Computed values

HSE06 run on CN4Si2 (space group Aea2), substitutional vanadium impurity at the carbon site (remark: a charge may not be stable; the carriers may be the host's own; this method missed its lab check) finished: lowest stable charge state = -4 e
r2SCAN+rVV10 with HSE06 band edges run on CdI2-type HfS2, substitutional silver impurity at the hafnium site (remark: a lower state may be missing) finished: lowest stable charge state = -3 e
DD-RSH-CAM run on rhombohedral BaO3Ti, substitutional gold impurity at the barium site (remark: this method missed its lab check) finished: lowest stable charge state = -1 e
DD-RSH-CAM run on ordered AlSb0.5As0.5 (space group P-4m2), substitutional molybdenum impurity at the aluminum site, ordered alloy (remark: a charge may not be stable) finished: lowest stable charge state = -1 e
DD-RSH-CAM run on Al7BN8 (space group Cm), substitutional carbon impurity at the boron site, ordered alloy (remark: a charge may not be stable; the carriers may be the host's own; this method missed its lab check) finished: lowest stable charge state = -3 e
HSE06 run on ordered In0.125Al0.875N (space group Cm), substitutional rhenium impurity at the aluminum site, chemically ordered alloy, 4b site, 4 N neighbors, mean bond length 1.90 Å finished: lowest stable charge state = -1 e
HSE06 run on ordered Mg0.75Cd0.25Te (space group P-43m), substitutional titanium impurity at the magnesium site, ordered alloy (remark: this method missed its lab check) finished: lowest stable charge state = 0.00 e
HSE06 run on ordered Ga0.5Al0.5Sb (space group P-4m2), substitutional rhodium impurity at the gallium site, ordered alloy (remark: a charge may not be stable) finished: lowest stable charge state = -2 e